rhombohedral Cd₅S₂Se₂Te (R3m)
functional: PET-OMat-S (machine-learned potential)
K_0: 45 GPa

Cs4TlNbBr12 (R-3m)
functional: SevenNet-l3i5 (machine-learned potential)
K_0: 7 GPa

cubic CoPt (Pm3̄m), on the lattice of CoFe
functional: EAM (force field)
K_0: 375 GPa

rhombohedral ScCdInO₄ (R3m)
functional: DFT-PBEsol
K_0: 146 GPa